Simulation summary

crystal & symmetry & theory & formation enthalpy [eV/atom] \\
\hline
InAlTe$_2$ & No. 140 & r2SCAN+rVV10 & -0.5 \\
BaHgPb & P63/mmc & r2SCAN & -0.6 \\